Q: What does PBEsol give for the (100) face of CaMnF6 in #12 (3.9 Å film)?
A: The electron affinity is 5.71 eV.

Task: estimate the HSE06 result for a neutral palladium-on-gallium antisite (Pd(Ga)) in Zr2Pd2Cu2GaAl in #115 (32-atom cell).
Answer: density of states within about 0.4 eV of the Fermi level 0.393 states/eV per atom